Crystal; Case; Theory; Remark; Result
dissociation of adsorbed SiH₃OC(CH₃)(CHC(CH₃)(O)) into acac* and SiH₃* on Ir(100); acac: acetylacetonate; harmonic transition-state theory on r2SCAN+rVV10//rev-vdW-DF2; "the same calculation in rev-vdW-DF2 missed its lab check on barriers; a lower, chelated state may have been missed; the path may rise further; it probably has a faster way to split; only an estimate, as no saddle converged; a reactant or product has no intact minimum; further bonds break past the saddle"; "log10 of the forward rate constant in s⁻¹ at 200 °C 12.4; log10 of the forward rate constant in s⁻¹ at 300 °C 12.3; log10 of the forward rate constant in s⁻¹ at 400 °C 12.3"
Zr diffusion along the coincidence interface of Rh(111) with O-terminated α-quartz SiO2(0001); matched at 13:4 surface cells, rotated by 13.9°, SiO2 strained by -1.5% and -1.5%; PBEsol; "the same calculation in r2SCAN missed its lab check; an idealized interface; metastable, as the host can rebuild around the defect"; "relative energy of the substitutional Zr–vacancy pair on Rh sites, referenced to the most stable Zr state there 1.51 eV; relative energy of the Zr interstitial or interstitialcy, referenced to the most stable Zr state there 1.32 eV"